Calculated properties

formula	space group	system	method	remark	substitution energy [eV]
Ti5Ge2Bi	Fmmm, orthorhombic	point defect As(Ge), 1 in 8	r2SCAN-L	doubtful: it includes the strain energy of another functional's geometry	-0.73